DFT results

According to rev-vdW-DF2, the reaction CH3N(C)CH3* + O* → CH3N(C)CH2* + OH* on the W(110) surface (remark: this method missed its lab check) has an activation barrier from the separately adsorbed reactants of 1.40 eV. According to ωB97M-V//ωB97X-D3(BJ), the gas-phase dissociation TaMe⁻ → Ta + CH3⁻ (remark: not checked against measurements; an atom's spin-orbit lowering may be too small) has a dissociation energy at 0 K of 2.91 eV.